Calculated properties

At the optB88-vdW level, a neutral Pd antisite on the Se site in orthorhombic PdSe2 (No. 61) (24-atom supercell, Se-rich conditions) (remark: doubtful: it includes the strain energy of another functional's geometry) shows a formation energy of 1.31 eV.
At the DFT (LDA) level, a sheet of Sb2S3 shows a calculated bandgap energy of 1.05 eV.
According to r2SCAN0, a Mo substitutional on Si (site 2 of 5) in trigonal SiC (No. 156) (1 in every 20 substituted) (remark: doubtful: differences from other cells or methods may come from unequal k-meshes, smearings or other settings) has a calculated largest energy gap near the Fermi level of 1.942 eV, a calculated ε(lowest unoccupied) − ε(highest occupied) of 1.942 eV, a net spin magnetization integrated over the cell of 2 μ_B and a maximum site-projected spin moment of 1.592 μ_B. In experiments on undoped SiC (6H, P63mc), the band gap is 3.03 eV (0 K, indirect).
At the SevenNet-0 (machine-learned potential) level, tetragonal ordered AgBr0.5Cl0.5 (No. 123) shows an energy of mixing ΔE_mix (reference states: AgBr and AgCl, both in space group Fm-3m) of 0.754 meV per atom.
At the DFT-PBE level, a neutral missing Cs atom in trigonal Cs2NbF6 (No. 164) (27-atom cell, chemical potentials of the pure elements) shows a formation energy of 1.09 eV.
According to rVV10, the (110) face of rock-salt PbSe (No. 225) (8.8 Å thin film) (remark: doubtful: it includes the strain energy of another functional's geometry) has a surface formation energy of 0.51 J/m².
At the rev-vdW-DF2 level, the (010) face of monoclinic Pb3Se2Te (No. 15) (13.2 Å thin film) shows a valence band maximum below the vacuum level of 4.90 eV.
At the HSEsol level, monoclinic Mg4SeSTe2 (No. 6) shows a calculated bandgap energy of 2.61 eV.
At the DFT-PBEsol level, the (11-20) face of rhombohedral In3GaAlSb5 (No. 160) (4.5 Å thin film) shows a surface formation energy of 0.40 J/m².
According to DFT-PBE, trigonal ZrTiSi2O8 (No. 143) has a density ρ of 2.254 g/cm^3, an average nearest-neighbour interatomic distance of 1.717 Å, an a-axis length of 5.343 Å, a unit-cell parameter c of 9.632 Å, an average distance between Zr and its 4 nearest neighbours of 1.961 Å and an average distance between Ti and its 4 nearest neighbours of 1.815 Å.
At the DFT (LDA) level, a neutral missing N atom (site 4 of 4) in monoclinic Mg2GeSiN4 (No. 7) (32-atom cell, chemical potentials of the pure elements) shows a formation energy of 4.66 eV.
At the DFT-PBEsol level, monoclinic In2GeSiO7 (No. 8) shows an a-axis length of 6.600 Å, a cell length b of 8.771 Å, a unit-cell parameter c of 4.848 Å, a density ρ of 5.352 g/cm^3, an average nearest-neighbour interatomic distance of 1.764 Å and a cell angle beta (conventional cell) of 102.0 degrees.
According to DFT-PBE, tetragonal AgAlTe2 (No. 122) (remark: doubtful) has a static dielectric constant of 10.9.
According to DFT-HSE06, an atomically thin sheet of Hf2PS2Cl (remark: doubtful) has a valence band maximum below the vacuum level of 5.73 eV.
At the DFT-PBEsol level, a neutral missing Zr atom in monoclinic ordered Hf0.5Zr0.5O2 (No. 7) (24-atom cell, chemical potentials of the pure elements) shows a formation energy of 16.22 eV.
At the DFT-PBEsol level, Ga4PAsSb2 (P1) shows a density of states N(E) averaged over approximately EF ± 0.4 eV of 0.052 states/eV per atom.
According to DFT-PBE, the (11-20) face of rhombohedral Li2TaNbO6 (No. 148) (10.4 Å thin film) (remark: doubtful: the cells may differ in a second way, such as a distortion that only some of them made, so their differences needn't come from the stated change) has an average nearest-neighbour interatomic distance of 1.905 Å.
At the DFT-PBE level, the (110) face of tetragonal CdSnS2 (No. 123) (11.1 Å thin film) (remark: doubtful: it includes the strain energy of another functional's geometry) shows a surface formation energy of 0.14 J/m².
At the PBE+D3(BJ) level, monoclinic ordered W0.5Mo0.5Te2 (No. 11) shows a bulk modulus K of 54 GPa.
According to PBE+D3(BJ), the (11-20) surface of NaBiS2 (R-3m) (4.0 Å film) has a valence band maximum below the vacuum level of 4.86 eV.
According to DFT-PBE, Ti substituting for Al in In2Ga3AlN6 (P3m1) (1 in 4) has a ΔE_sub of 0.34 eV.
At the DFT (LDA) level, B2 CoAl (No. 221) shows a V/N of 11.0 Å3/atom.
According to PBE+D3(BJ), Sb substituting for Bi (site 1 of 3) in BiTe (P-3m1) (1 in 18) has a calculated ε(lowest unoccupied) − ε(highest occupied) of 0.065 eV.
According to TPSS, Ba4Bi3 (I-43d) (remark: doubtful) has a density of states N(E) averaged over approximately EF ± 0.4 eV of 0.624 states/eV per atom.
According to DFT-PBE, the (11-20) face of hexagonal RhCu (No. 187) (6.7 Å thin film) (remark: doubtful) has a net magnetization of 0.19 μB per atom.
According to PW91, the (11-20) face of hexagonal ordered Ta0.5Nb0.5C (No. 187) (6.1 Å thin film) (remark: doubtful: it includes the strain energy of another functional's geometry) has a surface formation energy of 2.47 J/m².
At the PET-MAD-S 1.6 (machine-learned potential) level, the (100) face of orthorhombic In2BSb3 (No. 44) (6.3 Å thin film) shows a surface formation energy of 0.49 J/m².
According to DFT-PBE, cubic ordered Si0.5Sn0.125Ge0.375 (No. 215) has a formation energy per atom of 0.08 eV/atom.
According to rev-vdW-DF2, In substituting for Ge (site 1 of 2) in Ge2SbGaTe5 (P3m1) (25% In) has a density of states N(E) averaged over approximately EF ± 0.4 eV of 0.319 states/eV per atom.
According to DFT-PBEsol, a Pb substitutional on Sn in rhombohedral Th2Sn3Bi3 (No. 166) (1 in every 12 substituted) has a density of states N(E) averaged over approximately EF ± 0.4 eV of 0.586 states/eV per atom.
At the MS2 level, monoclinic YLuSi2O7 (No. 5) shows a CBM effective mass of 0.49 m0.
According to DFT-PBEsol, Ba3Ca3Hg4 (Amm2) has a calculated bandgap energy of 0.00 eV.